First-principles data

Compound  Space group  Functional  Density of states within about 0.4 eV of the Fermi level [states/eV per atom]  Spin polarisation near the Fermi level [%]  Largest spin moment on one atom [μB]
trigonal chromium hafnium niobium nitride (CrHf4NbN6)  P-3m1, No. 164  PBEsol  0.314  -9.42  1.815